First-principles data

HSE06-D3(BJ)//r2SCAN+rVV10 with a CCSD(T) cluster correction gives the etch step (*O)2SiF2 + CHF3(g) → (*O)SiF3 + *OCHF2 (CHF3 breaking the Si-O back bond; once the site has reacted with 1 HF) on non-crystalline SiO2 bearing 4.1 fluorine atoms per nm² (central Si with r(Si–F) = 1.56, 1.57 Å and r(Si–O) = 1.60, 1.60 Å before reaction, scissile bond 1.60 Å, A_cell = 1.45 nm²) (remark: r2SCAN+rVV10 missed its lab check on barriers; one patch of a glass that a learned potential made; one site of one small amorphous model; the surface is metastable, as it has a lower form) a forward barrier from the adsorbed state of 2.83 eV, an ETS (relative to separated reactants) of 2.54 eV, an energy barrier for the reverse reaction of 2.87 eV and an overall activation energy (maximum energy increase from any state to any subsequent state) of 2.83 eV.
RPBE//r2SCAN+rVV10 predicts that the reaction GeH3SiH3(g) → GeH2SiH3* + H* (dissociative adsorption) at the two atoms of one dimer (bare Ge and bare Ge) on clean Ge(001)-2×1 (2.56 nm² cell) (remark: r2SCAN+rVV10 missed its lab check on barriers) has an Ea (relative to the adsorbed state) of 0.49 eV, a TS energy vs. separated reactants of 0.68 eV, an activation energy for the back reaction of 1.58 eV and an overall activation energy, largest rise from any state to a later one of 0.68 eV.
RPBE//r2SCAN+rVV10 predicts that the reaction Al(CH3)3(g) → Al(CH3)2* + CH3* (dissociative adsorption; Al(CH3)2 goes to the Si rest atom and CH3 to the Si adatom) at an adatom and the nearest rest atom (bare Si and bare Si) on 2×2 adatom structure of clean Si(111) (cell cross-section 1.54 nm² parallel to the surface) (remark: r2SCAN+rVV10 missed its lab check on barriers) has an Ea (relative to the adsorbed state) of 0.21 eV, a TS energy vs. separated reactants of -0.09 eV and an activation energy for the back reaction of 1.38 eV.
r2SCAN+rVV10 gives the etch step (*N)2(*NH)SiF + HCl(g) → (*N)(*NH)SiClF + *NH (HCl breaking the Si-N back bond (to *N)) on amorphous Si3N4 surface terminated with 4.3 NH2 and 4.3 NH per nm² (reacting Si: initial d(Si-F) = 1.61 Å, d(Si-N) = 1.70, 1.78, 1.82 Å, 1.78 Å bond broken, 1.16 nm² supercell) (remark: this method missed its lab check on barriers; a higher saddle may lie on the way; a proton is already shared or passed in the adsorbed state; its edge-sharing tetrahedra may be unusually reactive; one patch of a glass that a learned potential made; one site of one small amorphous model; the saddle covers only part of the step; the surface is metastable, as it has a lower form) a forward barrier from the adsorbed state of 1.41 eV.